First-principles data

compound & functional & remark & −ΔE$_{ads}$ at the most stable site, relative to the free atom [eV] & energy at the top of the pass-through barrier, relative to the atom far from the sheet [eV] & energy relative to an adatom on the pristine sheet at its deepest site [eV] & energy difference between the penetration transition state and an adatom on the pristine sheet, positive if the transition state is higher [eV] \\
\hline
one tantalum atom on free-standing monolayer 1H-WS$_2$ with a vacancy of one tungsten and three of its sulfur neighbours (cut from the upper face) & HSE06+rVV10 on r²SCAN+rVV10 geometries & the same calculation in r2SCAN+rVV10 missed its lab check & 10.34 & -9.35 & -8.17 & -7.19 \\